Computed values

HSE06@PBE predicts that a 2D form of AlGa3TeSeS2 (remark: doubtful) has an electron affinity of 3.73 eV.